Simulation summary

| formula | symmetry | theory | crystal density [g/cm3] | formation energy with respect to competing phases [meV/atom] | cohesive energy Ec [eV per atom] | density of states at the Fermi energy [per eV per atom] |
|---|---|---|---|---|---|---|
| thorium gold germanide (ThAu2Ge2) | C2/m | r2SCAN meta-GGA | 12.33 | 41 | 4.61 | 0.23 |